Calculated properties

## ZrO₂(210) [Pca2₁]/Ti(0001) [P6₃/mmc] interface
r2SCAN+rVV10 results
remark: an idealized interface; this method failed its lab check
inverse interfacial capacitance density in the static limit: -0.6 m²/F
relaxed-ion EOT penalty: -0.2 Å

## P63/m Si3N4(0001) on I4/mmm WSi2(110)
r2SCAN+rVV10 results
remark: an idealized interface; this method failed its lab check
inverse interfacial capacitance density in the static limit: -0.2 m²/F
relaxed-ion EOT penalty: -0.1 Å